DFT results

We ran r2SCAN on interstitial C at the coincidence interface of B20 CoSi(001) with bcc Ta(110) (lowest-energy interstitial configuration, solute areal density 1/(1.15 nm²), 6-to-15 surface-cell match at 1° rotation, Ta strained 2.7% and -3.2% to fit) (remark: not checked against measurements; an idealized interface, with no sites tried inside the Ta; the host has moments that may be an artifact; the interface was relaxed in a higher electronic state) and found that its E_seg relative to a bulk CoSi interstitial site (negative = bound) is -5.17 eV.
We ran PBEsol on interstitial C at the coincidence interface of B20 CoSi(001) with Ti-terminated TiN(111) (one solute atom per 1.15 nm², matched at 6:15 surface cells, rotated by 0°, TiN strained by 1.5% and -2.4%) (remark: not checked against measurements; an idealized interface, with no sites tried inside the TiN; the interface was relaxed in a higher electronic state) and found that its segregation energy at the most stable site, relative to an interstitial site in bulk CoSi (negative = favourable) is -4.03 eV.